formula & symmetry & case & functional & remark & principal ¹⁷⁷Hf hyperfine value (smallest in size) [MHz] & principal ¹⁷⁷Hf hyperfine value (middle in size) [MHz] & principal ¹⁷⁷Hf hyperfine value (largest in size) [MHz] \\
\hline
monoclinic HfO2 & P21/c, No. 14 & Cu dopant on a Hf site (Cu_Hf), charge 0, spin 1/2, about C1 symmetry, nucleus: Hf with 7 O at 2.06 to 2.16 Å, 2.06 Å from the atom with the most spin & hybrid DFT (HSE06) & hardly checked against measurements for such a metal; a lower, rearranged state exists; the isotropic part lacks core polarization & -22.6 & -24.4 & -24.8 \\